{"formula": "oxygen-vacancy–nitrogen complex near the interface of an amorphous ZrO2 film on amorphous Al2O3", "case": "0.1 Å into the amorphous Al2O3 from interface 1", "xc": "r²SCAN", "remark": "one site in one model; the defect moves or rebonds away from this site; a lower structure may be missing; includes a wider rearrangement of the stack; its depth differs with its charge; not checked against measurements", "dissociation energy for release of a free N atom, defect charge q = +2 in both initial and final states [eV]": 1.07}
{"formula": "an O vacancy with added N near the interface of amorphous HfO2 on amorphous In2O3", "case": "1.3 Å into the amorphous In2O3 from interface 1", "xc": "HISS", "remark": "one site in one model; a nearby site is lower; a lower state of another sort isn't counted; a lower structure may be missing; the passivant doesn't stay bonded at the defect; includes a wider rearrangement of the stack; an unsure charge correction; not checked against measurements", "binding energy of N relative to a free N atom (positive if bound), Fermi level at the VBM of amorphous In2O3 [eV]": 10.22, "energy released on binding a free N atom, with the Fermi level at mid-gap of amorphous In2O3 [eV]": 5.77}